Simulation summary

Mg4TeS3 (Cm)
functional: PET-OMAD-S (machine-learned potential)
polycrystalline transverse sound velocity: 2.367 km s⁻¹
Debye temperature ΘD from the average sound velocity: 271.6 K

Zr₃TiNb₂Sn₂Pb (Amm2)
functional: PET-OMat-S (machine-learned potential)
polycrystalline transverse sound velocity: 2.299 km s⁻¹
Debye temperature ΘD from the average sound velocity: 275.8 K

calcium aluminum chromium fluoride (Ca₂AlCrF₁₀) (P1̄)
functional: SevenNet-0+D3(BJ) (machine-learned potential)
polycrystalline transverse sound velocity: 3.251 km s⁻¹
Debye temperature ΘD from the average sound velocity: 447.1 K

Cu-Ag-Au-Al compound Cu₂Ag₄Au₂Al (Cm)
functional: PET-OMat-S (machine-learned potential)
polycrystalline transverse sound velocity: 1.427 km s⁻¹
Debye temperature ΘD from the average sound velocity: 190.1 K

Ca₄Rh₄SnSi₂GeN₄ (Pm)
functional: PET-OMAD-S (machine-learned potential)
polycrystalline transverse sound velocity: 2.724 km s⁻¹
Debye temperature ΘD from the average sound velocity: 358.7 K

hafnium iridium rhodium arsenide (Hf₄IrRh₃As₄) (P4̄3m)
functional: PET-OMat-S+D3(BJ) (machine-learned potential)
polycrystalline transverse sound velocity: 2.282 km s⁻¹
Debye temperature ΘD from the average sound velocity: 289.6 K

Cu₃AgZn₂Zr₂Se₈ (C2)
functional: PET-OMat-S (machine-learned potential)
polycrystalline transverse sound velocity: 1.583 km s⁻¹
Debye temperature ΘD from the average sound velocity: 183.8 K

Cr₂In₄SeS₇ (Cm)
functional: PET-OMat-S (machine-learned potential)
polycrystalline transverse sound velocity: 2.045 km s⁻¹
Debye temperature ΘD from the average sound velocity: 241.2 K

Y₈Si₃Ge₅O₂₈ (P1)
functional: DFT (PBEsol)
polycrystalline transverse sound velocity: 3.531 km s⁻¹
Debye temperature ΘD from the average sound velocity: 505.3 K

Nb-V-Ir-Au compound Nb₃V₃IrAu (R3)
functional: PET-OMat-S (machine-learned potential)
polycrystalline transverse sound velocity: 2.670 km s⁻¹
Debye temperature ΘD from the average sound velocity: 354.3 K

ScCuSeS (Cm)
functional: MACE-MPA-0 (machine-learned potential)
polycrystalline transverse sound velocity: 2.642 km s⁻¹
Debye temperature ΘD from the average sound velocity: 325.4 K

ordered Zr₀.₂₅Ti₀.₇₅Pd₃ (P3̄m1)
functional: SevenNet-l3i5 (machine-learned potential)
polycrystalline transverse sound velocity: 2.244 km s⁻¹
Debye temperature ΘD from the average sound velocity: 301.9 K

CoNiAu2Sn8 (I4/mmm)
functional: MACE-MPA-0 (machine-learned potential)
polycrystalline transverse sound velocity: 1.500 km s⁻¹
Debye temperature ΘD from the average sound velocity: 176.3 K

SnGe₅Se₃Te₂S (Cm)
functional: PET-OMat-S (machine-learned potential)
polycrystalline transverse sound velocity: 1.814 km s⁻¹
Debye temperature ΘD from the average sound velocity: 202.6 K

ordered Cd₀.₈Zn₀.₂S (Imm2)
functional: DFT (PBEsol)
polycrystalline transverse sound velocity: 2.047 km s⁻¹
Debye temperature ΘD from the average sound velocity: 239.2 K

palladium nickel tin germanide (Pd₄Ni₄Sn₃Ge) (Cm)
functional: MACE-MPA-0 (machine-learned potential)
polycrystalline transverse sound velocity: 1.770 km s⁻¹
Debye temperature ΘD from the average sound velocity: 238.4 K

Ta5Mn4Fe (P4/mmm)
functional: DFT (r2SCAN)
polycrystalline transverse sound velocity: 2.907 km s⁻¹
Debye temperature ΘD from the average sound velocity: 399.5 K

Ag₂SnSi₃As₆ (P1)
functional: PET-MAD-S 1.6 (machine-learned potential)
polycrystalline transverse sound velocity: 2.214 km s⁻¹
Debye temperature ΘD from the average sound velocity: 256.9 K

Co-Ni-Ag-Al compound Co₃NiAg₂Al₁₅ (Cm)
functional: MACE-MPA-0 (machine-learned potential)
polycrystalline transverse sound velocity: 2.870 km s⁻¹
Debye temperature ΘD from the average sound velocity: 389.4 K

Ga₂AlN₂As (Imm2)
functional: DFT (PBEsol)
polycrystalline transverse sound velocity: 3.279 km s⁻¹
Debye temperature ΘD from the average sound velocity: 449.5 K

sodium platinum telluride (Na₂PtTe₂) (Cmc2₁)
functional: DFT (PBEsol)
polycrystalline transverse sound velocity: 1.205 km s⁻¹
Debye temperature ΘD from the average sound velocity: 134.8 K

Pt-Pd-Ag-Au compound PtPd₄AgAu₃ (Imm2)
functional: EAM (force field)
polycrystalline transverse sound velocity: 1.606 km s⁻¹
Debye temperature ΘD from the average sound velocity: 216.0 K

platinum bismuth antimonide (Pt₁₆BiSb) (C2/m)
functional: PET-OMat-S (machine-learned potential)
polycrystalline transverse sound velocity: 1.059 km s⁻¹
Debye temperature ΘD from the average sound velocity: 141.4 K

InAlGaBP₄ (Pm)
functional: DFT (r2SCAN)
polycrystalline transverse sound velocity: 3.766 km s⁻¹
Debye temperature ΘD from the average sound velocity: 463.6 K